DFT results

PBEsol gives the (100) face of ordered Hf₀.₅Zr₀.₅C (P4/nmm) (t_film = 8.2 Å) a work function Φ of 3.68 eV.
r²SCAN+rVV10 gives a substitutional phosphorus impurity at the selenium site in a sheet of HfZr₂Se₆ (1 out of 24) a work function Φ of 6.06 eV.
LDA gives the (001) face of Y₂Al₃As₂ (C2/m) (t_film = 7.0 Å) a work function Φ of 3.75 eV.
r2SCAN gives the (100) surface of BaFe2PAs (I4mm) (7.7 Å film) (remark: doubtful) a work function Φ of 3.74 eV.
PBE gives the (10-10) surface of SrCu4As2 (R-3m) (3.6 Å film) a work function Φ of 3.84 eV.
PBEsol gives the (0001) face of CoIr₂ (P-3m1) (t_film = 12.7 Å) a work function Φ of 5.56 eV.
r2SCAN gives the (100) face of CeCu₂SiGe (I4mm) (t_film = 4.1 Å) (remark: doubtful: the cell isn't fully relaxed) a work function Φ of 3.77 eV.
PBEsol predicts that the (110) surface of LiBeIrCu (F-43m) (9.8 Å film) has a work function Φ of 3.74 eV.
PBE predicts that the (100) face of CuAs₂ (Pnnm) (t_film = 11.9 Å) has a work function Φ of 4.34 eV.
PBEsol gives the (100) face of PtPdGeSi (Pmn2₁) (t_film = 3.6 Å) a work function Φ of 4.82 eV.
r²SCAN+rVV10 predicts that the (100) face of RuC₂ (Pmmn) (t_film = 3.8 Å) has a work function Φ of 4.81 eV.
PBE predicts that a (100) film of Pt2NiTe3 (about 8 Å thick (on the ordered crystal's own axes), with Se for the outermost Te) has a work function Φ of 4.87 eV.